DFT results

S3SnTl4 (#130) | r2SCAN+rVV10 | V_zz(Tl): -16.7 ×10²¹ V/m² | asymmetry parameter η of the Tl EFG tensor: 0.99 | V_zz(Sn): -24.4 ×10²¹ V/m² | asymmetry parameter η of the Sn EFG tensor: 0.00
Ti2Nb5Mo (I4/mmm) | r²SCAN | V_zz(Ti): 0.51 ×10²¹ V/m² | asymmetry parameter η of the Ti EFG tensor: 0.00 | magnitude of C_Q(Ti): 3.02 MHz | highest ν_NQR(Ti): 0.648 MHz | V_zz(Mo): -1.23 ×10²¹ V/m² | asymmetry parameter η of the Mo EFG tensor: 0.00
CsMnInCl4 (P21/m) | r2SCAN+U+rVV10 | V_zz(Cs): 3.22 ×10²¹ V/m² | asymmetry parameter η of the Cs EFG tensor: 0.59 | magnitude of C_Q(Cs): 0.267 MHz | highest ν_NQR(Cs): 0.055 MHz | V_zz(Mn): -1.36 ×10²¹ V/m² | asymmetry parameter η of the Mn EFG tensor: 0.64
F8KSn2V (#2) | r2SCAN+U+rVV10 | V_zz(K): 3.65 ×10²¹ V/m² | asymmetry parameter η of the K EFG tensor: 0.47 | magnitude of C_Q(K): 5.32 MHz | highest ν_NQR(K): 2.75 MHz | V_zz(Sn): -19.0 ×10²¹ V/m² | asymmetry parameter η of the Sn EFG tensor: 0.28
AsAuO8P2 (#12) | r²SCAN | V_zz(As): -2.57 ×10²¹ V/m² | asymmetry parameter η of the As EFG tensor: 0.39 | magnitude of C_Q(As): 19.3 MHz | highest ν_NQR(As): 9.89 MHz | V_zz(P): -4.21 ×10²¹ V/m² | asymmetry parameter η of the P EFG tensor: 0.33
AlFeGa4 (#140) | r²SCAN | V_zz(Al): -4.57 ×10²¹ V/m² | asymmetry parameter η of the Al EFG tensor: 0.00 | magnitude of C_Q(Al): 16.2 MHz | highest ν_NQR(Al): 4.86 MHz
Fe(BF4)2 (C2/m) | r2SCAN+U+rVV10 | V_zz(Fe): 17.4 ×10²¹ V/m² | asymmetry parameter η of the Fe EFG tensor: 0.17 | V_zz(B): -0.78 ×10²¹ V/m² | asymmetry parameter η of the B EFG tensor: 0.36 | magnitude of C_Q(B): 0.769 MHz | highest ν_NQR(B): 0.393 MHz
Fe2Co (P-3m1) | r²SCAN | V_zz(Co): 0.15 ×10²¹ V/m² | asymmetry parameter η of the Co EFG tensor: 0.00 | magnitude of C_Q(Co): 1.51 MHz | highest ν_NQR(Co): 0.325 MHz
LiO4SiY (#14) | r²SCAN | V_zz(Si): 1.94 ×10²¹ V/m² | asymmetry parameter η of the Si EFG tensor: 0.47
InSn4 (#65) | r²SCAN | V_zz(In): -6.42 ×10²¹ V/m² | asymmetry parameter η of the In EFG tensor: 0.04 | magnitude of C_Q(In): 120 MHz | highest ν_NQR(In): 20.0 MHz
Bi3CoO7 (#40) | r2SCAN+U | V_zz(Co): 2.59 ×10²¹ V/m² | asymmetry parameter η of the Co EFG tensor: 0.56 | magnitude of C_Q(Co): 26.4 MHz | highest ν_NQR(Co): 5.46 MHz
Ta2FeAl3 (P63/mmc) | r²SCAN | V_zz(Ta): 3.31 ×10²¹ V/m² | asymmetry parameter η of the Ta EFG tensor: 0.00 | magnitude of C_Q(Ta): 254 MHz | highest ν_NQR(Ta): 54.3 MHz | V_zz(Fe): 1.44 ×10²¹ V/m² | asymmetry parameter η of the Fe EFG tensor: 0.00
KCeSeS (R3m) | r2SCAN+rVV10 | V_zz(S): 0.45 ×10²¹ V/m² | asymmetry parameter η of the S EFG tensor: 0.00 | magnitude of C_Q(S): 0.760 MHz | highest ν_NQR(S): 0.380 MHz
BrCl3Cr2 (#6) | r2SCAN+U+rVV10 | V_zz(Br): -11.0 ×10²¹ V/m² | asymmetry parameter η of the Br EFG tensor: 0.07 | magnitude of C_Q(Br): 82.5 MHz | highest ν_NQR(Br): 41.3 MHz
orthorhombic O5SV | r2SCAN+U | V_zz(V): 1.31 ×10²¹ V/m² | asymmetry parameter η of the V EFG tensor: 0.68 | magnitude of C_Q(V): 1.65 MHz | highest ν_NQR(V): 0.336 MHz | V_zz(S): -1.42 ×10²¹ V/m² | asymmetry parameter η of the S EFG tensor: 0.97
Ag4PbP10 (R3m) | r²SCAN | V_zz(Pb): -13.0 ×10²¹ V/m² | asymmetry parameter η of the Pb EFG tensor: 0.00